Calculated properties

formula, system, functional, theoretical energy of the lowest unoccupied state relative to the highest occupied state [eV]
GeSSe, "Se_Ge^× center in a sheet, -1% in-plane biaxial strain, 36-atom supercell", PBEsol, 0.000